DFT results

OSG network (SiCOH) of composition Si32C16O48H32 whose bridging units are 25% CH2, reaction Si-C + H2 → Si-H + H-C of one molecule with one Si-C bond, for one representative 1.88 Å Si–C bond, attacked Si coordinated by 2 O and 2 C, leaving C by 2 H and 2 Si, at 107°, 108° and 118° to the breaking bond by transition-state theory on r2SCAN+rVV10 (remark: not checked against measurements; the glass is a bond-switching model; other bonds change too; no tunnelling or back reaction) → log10 of the prefactor in s⁻¹ (including the zero-point term, 25 °C) 9.4, log10 of the rate constant in s⁻¹ (once the molecule is beside the bond, 400 °C) -13.2, log10 of the rate per bond in s⁻¹ (in equilibrium with the gas at 1 bar, 400 °C) -15.8, log10 of the prefactor in s⁻¹ (including the zero-point term, 400 °C) 9.5, log10 of the rate constant in s⁻¹ (once the molecule is beside the bond, 900 °C) -3.7, log10 of the rate per bond in s⁻¹ (in equilibrium with the gas at 1 bar, 900 °C) -6.3
Co + Xe system (two neutral atoms in free space), lowest-energy electronic state found by scalar-relativistic r2SCAN → highest occupied orbital energy (1.3 Å apart) -5.03 eV, highest occupied orbital energy (1.4 Å apart) -5.13 eV, highest occupied orbital energy (1.5 Å apart) -4.73 eV, highest occupied orbital energy (1.6 Å apart) -4.41 eV, highest occupied orbital energy (1.8 Å apart) -3.99 eV, highest occupied orbital energy (2 Å apart) -3.91 eV